DFT results

We ran r²SCAN+rVV10 on KSc24Te27 (space group P-62m) and found that its average volume per atom is 27.6 Å³ per atom. When BeCd4S5 (space group I-4, no. 82) is calculated with G0W0 with spin-orbit coupling, the calculated E_gap is 2.90 eV.